bare m-HfO₂(001) surface, etch step *HfCl + HCl(g) → *HfCl-Cl + H (on 1 O) (HCl splitting its H-Cl bond; once the site has reacted with 1 HCl), periodic surface cell, 1.06 nm² in area; r2SCAN+rVV10 (remark: the surface is metastable, as it has a lower form); length of the new Hf-Cl bond in the product 2.54 Å